Calculations on rock-salt PbTe in Fm-3m with GW (G₀W₀@LDA) yield a computed direct gap E$_{g}$,dir of 1.081 eV. Experimentally, it has a smallest direct gap of 0.32 eV (rocksalt, 300 K).
Calculations on HfNiSi in F-43m (at 16 GPa) with PBE yield a computed direct gap E$_{g}$,dir of 1.062 eV.
With HSE06, we obtain for In$_{2}$ZrN$_{2}$S$_{2}$ in P$\bar{6}$m2 (P = 8 GPa) a computed direct gap E$_{g}$,dir of 0.302 eV.
Calculations on Cs2PNO6 in Pm (+2% biaxial strain in the (100) plane, other dimensions held) with WC yield a computed direct gap E$_{g}$,dir of 2.944 eV.